rhombohedral SiGe in No. 166
functional: PET-OMAD-S (machine-learned potential)
cell volume per atom: 21.2 A^3/atom